Simulation summary

* amorphous In-Ga-Zn oxide (In:Ga:Zn = 2:1:3), O atom (bonded to 2 In and 2 Zn; to 1 In and 2 Zn without the defect; 2.99 Å from the defect) at an O vacancy (charge 0; the missing O was bonded to 1 In and 3 Zn; nearest metals In at 1.4 Å, Zn at 1.9 Å, Zn at 2.0 Å, Zn at 2.2 Å and Zn at 3.2 Å): LAK on r2SCAN geometries (remark: such values missed their lab check; a learned potential made the glass) oxygen-17 quadrupolar coupling C_Q 4.15 MHz
* Zr diffusion in fcc Al (bulk): r2SCAN (remark: this method missed its lab check) energy of substitutional Zr relative to the lowest-energy Zr configuration there 0.00 eV, energy of the Zr_Al–v_Al pair above the most favourable Zr configuration there 0.60 eV
* monoclinic zirconium oxide, Si substituting for Zr adjacent to Ge substituting for Zr, charge -1, spin 1/2, about C1 symmetry, nucleus: O with 1 Ge at 1.87 Å and 2 Zr at 2.09 to 2.13 Å, 1.87 Å from the atom with the most spin: HSE06 (remark: this charge is never the stable one) smallest-magnitude principal value of the ¹⁷O hyperfine tensor -8.86 MHz, intermediate-magnitude principal value of the ¹⁷O hyperfine tensor -9.13 MHz, ¹⁷O principal hyperfine coupling constant (largest in magnitude) -38.3 MHz, core contribution to the ¹⁷O Fermi contact term 7.67 MHz
* AlH(CH₃)₂* dissociation to AlH(CH₃)* and CH₃* on Al-precovered, Al-terminated Al₃Ti(110) (17.1 added atoms/nm²), cell cross-section 1.4 nm^2: r2SCAN+rVV10//rev-vdW-DF2 (remark: the same calculation in rev-vdW-DF2 missed its lab check on clean surfaces' barriers; the barrier may be too high, as the path starts above the reactants' lowest state) forward barrier E_a,fwd, referenced to the adsorbed reactant 0.33 eV, activation energy of the reverse reaction from the separately adsorbed products 0.19 eV, E_TS relative to the gas-phase reactant -0.98 eV
* a-InGaZnO₄ terminated by OH at an areal density of 6.9 nm⁻², band of the O-H stretch of OH bonded to Ga (one mode per cell) at the reacting site before the step O-H* + O-AlMe2* → (O)2AlMe* + CH4 (earlier: AlMe3 monomer binds at O-H and loses Me as CH4), supercell cross-section 1.2 nm²: r2SCAN+rVV10 (remark: one small patch, and a learned potential made the glass) mean bond distance of the stretching bonds 0.962 Å
* 180° domain wall on the (213̄0) plane in wurtzite AgI, kinked IDB*, kink spacing 2½ cells, migrating by kink motion: LDA on r2SCAN+rVV10 geometries (remark: not checked against measurements; the functionals may have ended in unlike forms of the wall; a lower form on the path isn't counted) domain-wall energy -1 mJ/m²
* SiHCl₂ on Si-terminated tetragonal MoSi₂(112) with 8.1 preadsorbed Cl atoms per nm², cell cross-section 1.24 nm^2: r2SCAN+rVV10//rev-vdW-DF2 (remark: the same calculation in rev-vdW-DF2 missed its lab check on clean surfaces; the surface itself rearranges; the layer rearranges into a lower form than its reference; an adsorbed state may be short-lived; the layer has a lower arrangement that the search missed; may include a further rebuilding of the surface) change in adsorption energy relative to the clean surface (positive = weaker binding) 1.82 eV
* amorphous In₂O₃, In atom (neighbours O at 2.13, 2.18, 2.22, 2.40 and 2.44 Å; H at 1.81 Å; nearest metal In at 3.05 Å; 1.81 Å from the defect) at interstitial H (charge -1; as H on metal; nearest metals In at 1.8 Å, In at 2.0 Å, In at 2.9 Å, In at 3.1 Å and In at 3.1 Å): HSE06 ΔSCF on r2SCAN geometries (remark: not checked against measurements; a learned potential made the glass; usually not the lowest form at this charge; includes a lasting rearrangement of the glass; without the cell's charged background, about 0.2 eV higher per unit of positive charge) In 3d core-level shift (CLS) from the mean In binding energy in the pristine film 0.16 eV
* GaF3(01-12) at its fivefold site, ligand transfer F* + SOCl2 → Cl* + SOFCl, which hands Cl to a top Ga atom (originally bonded to 5 F), 2.01 nm² cell: HSE06-D3(BJ)//r2SCAN+rVV10 (remark: not checked against measurements) ΔE_min of the bound states found relative to the separated reactants -1.52 eV
* (111) surface of copper, initially bare, with 4.6 hydrogen atoms added per square nanometer, recoil ejection of Cu from the surface, θ = 0° kick along the outward normal to Cu, 5.359 eV, anchored by 9 Cu-Cu and 2 Cu-H bonds, 0.91 Å below the highest atom, 0.66 nm² cell, 0 K, single trajectory: r2SCAN molecular dynamics potential energy gain after 132.06 fs 4.82 eV, potential energy gain after 184.88 fs 4.95 eV
* amorphous GeS2, one NH3 molecule, at one cell's bottleneck, centred 2.23 Å from the nearest atom of the undisturbed glass, closest contact N to Ge 2.23 Å: r2SCAN+rVV10 (remark: a learned potential made the glass; a lower path may be missing) hopping distance for the barrier crossing 2.7 Å, maximum displacement of any glass atom between the initial and final states of the hop 1.3 Å, E_TS − E(shallower site) for that single hop at coarser settings 0.30 eV, E_TS − E(deeper site) for that single hop at coarser settings 0.49 eV
* normal Hf-O bond in the near-interface region of HfO₂ on GaAs(110), 1.8 Å into the amorphous HfO2 from interface 1, the upper (110) face of GaAs against HfO2, total charge 0, reaction: Hf-O + H2 → Hf-H + H-O: HSE06 (remark: one path at one site in one model; not checked against measurements) ΔE_TS vs. neutral site + H₂(g) 1.64 eV
* the reaction HCHO* → CH2* + O* on Ru(0001) precovered with 5.9 CH3 per nm², 1.02 nm² cell: optB88-vdW//rev-vdW-DF2 (remark: not checked against measurements) ΔE_rxn (species adsorbed separately) -0.87 eV
* the aqueous cleavage of the In-O bond of In(OH)2(H2O)-OIn(OH)2(H2O) (a cluster model of In2O3) by water (helped by NH3), 3 further explicit waters, etchant at 1 mol/L, hydrolysis: LC-ωPBE-D3(BJ)/SMD//B3LYP-D4 (remark: this method missed its lab check; rough, as its top isn't a saddle; the metal has fewer neighbors than in many solids, so may react far more easily than its film; the metal may hold too few waters; ωB97M-V's barriers on metals are below measured ones; forms with a further bridge, which can be much lower, were left out) largest free energy barrier at 25 °C measured from the reactants or any preceding minimum 31.9 kJ/mol, lg(k/s⁻¹) per bond from Eyring theory at 25 °C and c(etchant) = 1 mol/L 7.2
* Si₀.₅Ge₀.₅(100)-(2×1):Cl with one Cl per dimer atom, C atom (in C8H24HfN4; bonded to 3 H and N; C-N 1.48 Å; one of 2 alike) of reacted Hf(NMe2)4 (turned into C8H24ClHfN4 (with Cl from the slab, on Si)), coverage = 0.82/nm2: HSE06 ΔSCF on r2SCAN+rVV10 geometries (remark: not checked against measurements; one random arrangement of the alloy; other products may be lower) core-level C 1s binding-energy shift relative to C bonded to 3 H and N in gaseous Hf(NMe2)4, a mean over 8 such atoms -0.30 eV
* amorphous indium gallium zinc oxide with an atomic ratio of In:Ga:Zn = 1:2:1, O atom (bonded to 1 In, 2 Ga and 1 Zn; 2.87 Å from the defect) at interstitial H (charge -1; as a hydroxyl; nearest metals Zn at 2.3 Å, Ga at 2.6 Å, In at 2.7 Å, In at 2.7 Å and In at 2.8 Å): HSE06 on r2SCAN geometries (remark: such values missed their lab check; a learned potential made the glass; metals trap two of the electrons, and in HSE06 such forms are almost never as stable as charge +1; includes a lasting rearrangement of the glass) oxygen-17 quadrupolar coupling C_Q 2.88 MHz
* Cr at the coincidence interface of Ru(0001) with Si-terminated 3C-SiC(111), substituting on the most open Ru site, one solute atom per 0.76 nm², matched at 4:3 surface cells, rotated by 30°, SiC strained by 1.4% and 1.4%: r2SCAN (remark: not checked against measurements; an idealized interface, with no sites tried inside the SiC) segregation energy relative to a substitutional site in bulk Ru (negative = favorable segregation) -0.38 eV
* amorphous ternary oxide containing indium and zinc in a mole ratio of 2 to 1, In atom (bonded to 6 O; 3.00 Å from the defect) at an O vacancy with one H 3.1 Å away (charge -1; as H on metal; the missing O was bonded to 3 In; the metals nearest to the vacant site are In at 1.5 Å, In at 2.1 Å, In at 2.4 Å, Zn at 2.4 Å and In at 3.6 Å): r2SCAN (remark: not checked against measurements; a learned potential made the glass; it may ionize in a larger cell; metals trap two of the electrons, and in HSE06 such forms are almost never as stable as charge +1; includes a lasting rearrangement of the glass; without the cell's charged background, about 0.2 eV higher per unit of positive charge; with the core hole its sign may differ) In 1s binding energy shift without final-state effects, relative to the In average in the defect-free film 0.03 eV, initial-state contribution to the In 1s binding energy shift, referenced to the same atom with no defect present -0.08 eV
* hexagonal boron nitride, N antisite on the B site adjacent to Be substituting for B, at the measured lattice, charge 0, spin 1/2, about Cs symmetry, nucleus: N with 1 N at 1.38 Å and 2 B at 1.46 to 1.48 Å, 1.38 Å from the atom with the most spin: PBEsol on HSE06 geometries ¹⁴N Fermi contact hyperfine constant -1.58 MHz, axial part b of the ¹⁴N hyperfine interaction (A∥ = a_iso + 2b) 4.25 MHz, ¹⁴N nuclear quadrupole coupling constant 4.87 MHz, Voronoi spin population of the atom 0.076 electrons
* amorphous ternary oxide containing gallium and zinc in a mole ratio of 1 to 1, Zn atom (bonded to 4 O; 2.69 Å from the defect) at interstitial H (charge -1; as H on metal; nearest metals Ga at 1.6 Å, Zn at 1.7 Å, Zn at 2.7 Å, Ga at 2.7 Å and Ga at 3.2 Å): r2SCAN (remark: not checked against measurements; a learned potential made the glass; usually not the lowest form at this charge; includes a lasting rearrangement of the glass; without the cell's charged background, about 0.2 eV higher per unit of positive charge; with the core hole its sign may differ) Zn 1s binding energy shift without final-state effects, relative to the Zn average in the defect-free film 0.03 eV, initial-state contribution to the Zn 1s binding energy shift, referenced to the same atom with no defect present 0.00 eV
* amorphous In-Ga-Zn oxide (In:Ga:Zn = 10:1:1), O atom (bonded to 4 In; 3.75 Å from the defect) at an O vacancy holding one H (charge -1; as H on metal; the missing O was bonded to 4 In; nearest metals In at 1.7 Å, In at 1.9 Å, In at 2.6 Å, In at 2.6 Å and In at 4.0 Å): r2SCAN (remark: not checked against measurements; a learned potential made the glass; it may ionize in a larger cell; metals trap two of the electrons, and in HSE06 such forms are almost never as stable as charge +1; without the cell's charged background, about 0.2 eV higher per unit of positive charge; with the core hole its sign may differ) O 1s binding energy shift without final-state effects, relative to the O average in the defect-free film -0.05 eV, initial-state contribution to the O 1s binding energy shift, referenced to the same atom with no defect present -0.04 eV
* otherwise clean GaSb(110), reaction AsH3(g) + Cl* → AsH2* + HCl(g) (exchange with a surface group; the molecule's H atom bonds to the surface group's Cl atom, and the rest of the molecule stays on the surface) at a surface Ga atom, a neighbouring Sb bears H, 1.58 nm² cell: rev-vdW-DF2//r2SCAN+rVV10 (remark: not checked against measurements) barrier height referenced to the adsorbed state 0.72 eV, transition state energy with respect to the isolated reactants 0.11 eV, ΔE‡_rev (adsorbed products) 0.06 eV, maximum uphill energy along the full pathway through desorption, from any state to any later one 1.12 eV
* amorphous ternary oxide containing indium and gallium in a mole ratio of 1 to 2, Ga atom (neighbours O at 1.85, 1.89 and 1.94 Å; H at 1.56 Å; nearest metal In at 3.02 Å; 1.56 Å from the defect) at an O vacancy holding one H (charge +1; as H on metal; the missing O was bonded to 3 Ga; nearest metals Ga at 1.6 Å, Ga at 2.8 Å, Ga at 2.9 Å, In at 3.1 Å and Ga at 3.5 Å): r2SCAN ΔSCF (remark: not checked against measurements; a learned potential made the glass; without the cell's charged background, about 0.2 eV higher per unit of positive charge) Ga 2p core-level shift (CLS) from the mean Ga binding energy in the pristine film -0.09 eV
* (0001) face of bare cobalt, ordered monolayer of the carboxylic acid C12H24O3 (R-COOH → RCOO* + ½ H2, R = 11-hydroxyundecyl), packing density 3.81 molecules/nm², 1 per supercell: optB88-vdW on rev-vdW-DF2 geometries (remark: this kind of calculation missed its lab check; such changes were mostly too negative; noisy by about 0.05 eV) ΔWF upon coating -2.38 eV
* hexagonal gallium(III) nitride, Fe substituting for Ga adjacent to Cd substituting for Ga, charge 0, spin 2, about C1 symmetry, nucleus: Ga with 4 N at 1.93 to 1.99 Å, 3.17 Å from the atom with the most spin: r2SCAN on HSE06 geometries (remark: the isotropic part lacks core polarization; in a test radical the isotropic part was over 25% off the all-electron value) isotropic hyperfine parameter a(⁶⁹Ga) 12.2 MHz, Ga-69 dipolar hyperfine constant A_dip (A∥ = A_iso + 2A_dip) 0.52 MHz
* amorphous ternary oxide containing gallium and zinc in a mole ratio of 5 to 1, O atom (neighbours Ga at 1.89 Å (which has 4 O), Ga at 1.90 Å (4 O), Ga at 2.02 Å (5 O), Ga at 2.05 Å (5 O); 3.69 Å from the defect) at an O vacancy (charge +2; the missing O was bonded to 3 Ga; nearest metals Ga at 1.8 Å, Ga at 1.9 Å, Ga at 2.6 Å, Ga at 3.2 Å and Ga at 3.3 Å): LAK on r2SCAN geometries (remark: such values missed their lab check; a learned potential made the glass; includes a lasting rearrangement of the glass) oxygen-17 quadrupolar coupling C_Q -2.99 MHz, EFG asymmetry parameter η 0.56
* P-substituted zinc blende AlN (2.08% of anion sites), Al₄₈PN₄₇ cell at its equilibrium lattice parameters: PBEsol (remark: not checked against measurements) lattice parameter a 4.398 Å
* bilayer of GaSe-type GaInSe2 (Se-In-Ga-Se from the bottom) on SnSe2 with its upper layer shifted 5/6 of the cell's long diagonal from AbC CaaC stacking, labels start at the bottom plane, anions in upper case, common lattice imposed by strain, AbC AbbA falls at 1/3: r2SCAN+rVV10 (remark: not checked against measurements) energy relative to AbC AbbA stacking 48.36 meV per unit cell, vdW gap d_vdW (atomic plane to atomic plane) 3.574 Å, electrostatic potential offset between vacuum plateaus (top minus bottom) 286.6 mV
* vanadium mononitride (VN) (space group No. 187), Cd substituting for vanadium, rich limits from the elemental reference phases or the onset of spontaneous vacancy formation, neglecting secondary compound phases: RPBE on r2SCAN geometries (remark: not checked against measurements; a structure wasn't relaxed in its final electronic state) dissolution energy of Cd from bulk Cd (V-rich) 6.79 eV, dissolution energy of Cd from bulk Cd (N-rich) 4.85 eV
* reaction [Te(C₄H₃O₆)(OH)₄]⁻(aq) ⇌ [Te(C₄H₂O₆)(OH)₄]²⁻(aq) + H⁺(aq), ligand, in any protonation state: L-tartrate: ωB97M-V/SMD//B3LYP-D4 with no outer waters and a literature proton hydration energy (remark: this method missed its lab check; the method's mean absolute error on like measurements is 4.1 log units) pKa value at 25 °C 1.3, Δ_rG° at 25 °C 7.5 kJ/mol
* extra H atom at an interstitial site in an m-HfO₂(010) stack between TiN(001) electrodes, O-enriched by 7.5 per nm², electrode side of interface 2, 3.9 Å from the interface, 9.4×10¹³ /cm²: PBEsol (remark: one site in one model; only metastable here; its own relaxation would lower it; not checked against measurements) defect formation energy at the electrode Fermi level, referenced to H₂ molecules 1.78 eV
* amorphous indium gallium zinc oxide with an atomic ratio of In:Ga:Zn = 1:3:6, Zn atom (bonded to 4 O; 3.62 Å from the defect) at interstitial H (charge -1; as a hydroxyl; nearest metals Zn at 2.4 Å, In at 2.6 Å, Ga at 2.6 Å, Ga at 2.6 Å and Zn at 2.7 Å): LAK on r2SCAN geometries (remark: such values missed their lab check; a learned potential made the glass; metals trap two of the electrons, and in HSE06 such forms are almost never as stable as charge +1) ⁶⁷Zn C_Q -29.3 MHz